compound  theory  remark  log10 of the number of compensating elementary charges per cm³
Be-doped (10^16.87 cm⁻³) GaAs alloyed with 40% GaP and grown at 770 °C with an anion share of 0.5  HSE (33% exact exchange) defect energies in mass action  an upper limit  12